Simulation summary

Compound	Symmetry	Theory	Result
LiMgAs	P4/nmm	r²SCAN	E_f -0.76 eV per atom
HoThSbO2	P4/mmm, No. 123	r²SCAN	density 9.30 g cm⁻³
NaLaTe2	R-3m, No. 166	HSE	E_f -1.62 eV per atom
CsTlO	C2/m, No. 12	r2SCAN+rVV10	pressure coefficient of the mean refractive index 29.19 10⁻³ per GPa; maximum stress-optic coefficient 26.8 per TPa; largest longitudinal-mode acousto-optic figure of merit 44.3 10⁻¹⁵ s³/kg; highest value of the Brillouin figure n⁷p²/(ρv) 416 10⁻⁹ m² s/kg
MgPd4InAl	P4/mmm, No. 123	r²SCAN	computed band-gap energy 0.00 eV
W3P2Se6F6	P321	r2SCAN+rVV10 with independent particles and HSE06's gap, at long wavelengths	IPA birefringence Δn(0) in the static limit 0.568; n(0) (IPA) 2.61
HgTl3Bi	I4mm	r2SCAN+rVV10, at 300 K with vibrations	equilibrium volume at 300 K (r2SCAN + phonons) 29.86 Å3/atom
ScInOBr2	Cmcm, No. 63	r2SCAN+rVV10	computed E_P at the smallest direct gap 2.00 eV
SrAcTi2O6	Fm-3m, No. 225	r²SCAN	density 6.82 g cm⁻³; decomposition energy (negative if stable) -13 meV atom⁻¹; E_coh 6.70 eV per atom
RuOsGe3	P-4c2, No. 116	r2SCAN+rVV10	E_f -0.20 eV per atom
monoclinic copper germanium sulfide	-	r²SCAN	static dielectric constant ε_0 13.9
LaCu2Si2	I4/mmm, No. 139	r²SCAN	density 6.28 g cm⁻³; decomposition energy (negative if stable) -60 meV atom⁻¹; E_coh 4.83 eV per atom; density of states at the Fermi energy 0.28 per eV per atom